First-principles data

- SrCaAu2F8 in I422: DFT (PBEsol) atomic volume 15 Å³/atom
- Ba₂TeSeS₂ in Pm, #6: r2SCAN+D3(BJ) atomic volume 32 Å³/atom